DFT results

| compound | symmetry | method | result |
|---|---|---|---|
| intermetallic Mg3YZn3 | P63/m | SOGGA | average DOS within approximately ±0.4 eV of the Fermi level 0.386 states/eV per atom |
| intermetallic Fe2RhPd | P4/mmm | r2SCAN | average DOS within approximately ±0.4 eV of the Fermi level 0.614 states/eV per atom; largest on-site spin moment 3.384 μB |